DFT results

Calculations on copper(II) molybdate-III with r2SCAN meta-GGA yield an electron effective mass for density of states calculations of 7.4 m0, a Nc at 300 K of 5e+20 cm⁻³, a gap to the next-higher conduction band in the same spin channel of 0.02 eV, a hole eff. mass of 3.6 m0, a DOS effective mass m*_DOS (holes) of 5.9 m0 and a 300 K effective density of valence-band states NV of 3.6e+20 cm⁻³.